1. LuTaSe4 (space group P2/c, no. 13), -2% strain applied along the [010] axis: DFT-r2SCAN minimum optical phonon frequency ω_min at the Γ point (imaginary modes negative) 53.06 1/cm
2. GeSi5C2 (space group Amm2, no. 38), lattice parameters set to SnSi5C2 values: GFN1-xTB (tight binding) (remark: doubtful: it relaxed to a cell whose proportions differ from the given one's by over 8%) minimum optical phonon frequency ω_min at the Γ point (imaginary modes negative) -122.2 1/cm
3. MgCdHg3S5 (space group R3m, no. 160): SevenNet-l3i5+D3(BJ) (machine-learned potential) minimum optical phonon frequency ω_min at the Γ point (imaginary modes negative) 18.71 1/cm
4. LaHgSbO (space group P4/nmm, no. 129): DFT-r2SCAN minimum optical phonon frequency ω_min at the Γ point (imaginary modes negative) 32.57 1/cm
5. cubic inverse perovskite Ca3GeO, +1.5% strain applied along the [001] axis: BEEF-vdW minimum optical phonon frequency ω_min at the Γ point (imaginary modes negative) 81.14 1/cm
6. Cs2Li4Br5Cl (space group I-42m, no. 121): DFT-HSE06 minimum optical phonon frequency ω_min at the Γ point (imaginary modes negative) 42.23 1/cm
7. Ba2V3O9 (space group P21), +1% biaxial strain in the (001) plane, other dimensions held: DFT-r2SCAN minimum optical phonon frequency ω_min at the Γ point (imaginary modes negative) 47.22 1/cm
8. InGaSe2 (space group P3m1, no. 156), under 1 GPa: r2SCAN+D3(BJ) minimum optical phonon frequency ω_min at the Γ point (imaginary modes negative) 22.09 1/cm